DFT results

At the GGA-PBE level, CrSn₂ in Fddd, no. 70 (remark: not the ground state) shows a calculated band gap of 0.00 eV. According to HSE06@PBE, Ga2AlAs3 in Imm2 has a calculated band gap of 1.41 eV.